At the SCAN level, trigonal C$_4$SiTa$_2$W (P3m1) shows a density of states within about 0.2 eV of the Fermi level of 0.459 states/eV per atom. According to r2SCAN+D4, tetragonal AgAlS$_4$Si (I$\bar{4}$) ((001)-plane biaxial strain: +0.5%) has a volume of 22 Å³/atom. According to PET-OMat-S (machine-learned potential), hexagonal As$_2$BaTi (P6$_3$/mmc) (keeping the BaHfAs$_2$ lattice) (remark: without LO-TO splitting) has a highest zone-center phonon frequency of 219 cm-1. At the r2SCAN level, tetragonal Cl$_5$Cs$_4$Tl (I4) (uniaxial strain ∥ [100]: -2.4%) shows a lowest optical phonon at the zone centre (negative if imaginary) of 31.48 cm⁻¹, a mean electronic relative permittivity of 2.577 and a long-wavelength refractive index (mean over directions) of 1.605.